Q: What does r2SCANh give for WRh$_2$O$_6$ (space group P4$_2$/mnm)?
A: The theoretical band-gap energy is 0.9 eV.

Task: estimate the rev-vdW-DF2 result for lead carbonate (PbCO$_3$) (space group P3$_2$21).
Answer: theoretical band-gap energy 3.5 eV
Experimentally, PbCO3 (Pnma) has a band gap of 4.4 eV.